According to r2SCAN meta-GGA, Mg6ZnO7 (I4/mmm) has a volume of 9 Å^3/atom.